{"compound": "LiYbCl3", "space_group": "Cmcm", "method": "r2SCAN+D4", "theoretical VBM–CBM gap [eV]": 1.13}
{"compound": "YPdIn2", "space_group": "Cmcm", "system": "wavelength: 633, thickness: 10", "method": "GGA-PBEsol", "C*ab": 2, "integrated solar absorptance A_sol of an optically flat surface [%]": 43, "luminous transmittance in daylight (10 nm film) [%]": 25, "width of the energy window where the principal components of Re ε differ in sign [eV]": 0.00, "ΔR between polarizations at 633 nm [points]": 11, "average 400–700 nm optical absorption per particle volume for a small spherical nanoparticle in water [μm² per μm³]": 17.1}
{"compound": "Ba2RhPdI", "space_group": "P-6m2", "method": "r2SCAN+rVV10", "total magnetic moment per atom [Bohr magnetons per atom]": 0.00}
{"compound": "Y2ZrTc", "space_group": "Pnma", "method": "r²SCAN", "enthalpy of formation [eV per atom]": -0.07}